Calculated properties

| Formula | Symmetry | System | Method | Remark | Result |
|---|---|---|---|---|---|
| ScAu3O6 | P-1 | gold-site platinum (site 1 of 3), 1 in 9 | rVV10 | - | net spin magnetic moment per cell 0.999 Bohr magnetons; maximum local spin moment 0.440 Bohr magnetons |
| Ta2WMo2 | Fmm2 | - | LDA | - | calculated electronic band gap 0.00 eV |
| LaCuGa6 | P4/mmm | - | AM05 | - | density of states within about 0.4 eV of the Fermi energy 0.258 states/eV per atom |
| HgZnSe2 | I-42d | (110) surface, 6.3 Å film | r²SCAN | - | valence band maximum below the vacuum level 5.77 eV |
| BaMnF4 | Cmc21 | (010) surface, 15.1 Å film | PBEsol+DMFT | not the ground state | calculated electronic band gap 6.17 eV |
| V4AuCuC2 | P-6m2 | copper-site zinc, 1 in 4 | HSE | - | substitutional energy -0.62 eV |
| IrPd3In4 | P4/mmm | - | r²SCAN+SOC | - | density of states within about 0.4 eV of the Fermi energy 0.312 states/eV per atom |
| (0 1 0)-oriented Ag3SiTe4 surface | Pmn2_1 | 7.6 Å film | r²SCAN | - | calculated electronic band gap 0.00 eV |
| (1 0 0)-oriented V8Ni surface | I4/mmm | 4.3 Å film | r²SCAN | doubtful: the cells may be in different spin or electronic states, so their differences needn't come from the stated change | work function φ 3.73 eV |
| Ti3Co2RuSi3 | Amm2 | - | SevenNet-0 (machine-learned potential) | - | cell volume per atom 13.5 Å³/atom |
| Nb3WV2C6 | Pm | niobium-site zirconium (site 3 of 3), 1 in 6 | r²SCAN | - | density of states within about 0.4 eV of the Fermi energy 0.409 states/eV per atom |
| wurtzite MgTe | P63mc | Ti substituting for Mg, 1 in 24 | WC | - | net spin magnetic moment per cell 2 Bohr magnetons; maximum local spin moment 1.767 Bohr magnetons |